Q: What does DFT-HSE06 give for the (Al_Hf–Cu_i) defect complex in monoclinic hafnium oxide (charge +3, spin 1/2, about C1 symmetry, nucleus: Hf with 7 O at 2.01 to 2.31 Å, 2.14 Å from the atom with the most spin) (remark: the isotropic part lacks core polarization)?
A: The smallest-magnitude principal value of the ¹⁷⁷Hf hyperfine tensor is -18.9 MHz, the ¹⁷⁷Hf A-tensor eigenvalue of intermediate magnitude is -20.1 MHz and the principal component of A(¹⁷⁷Hf) with the largest absolute value is -21.8 MHz.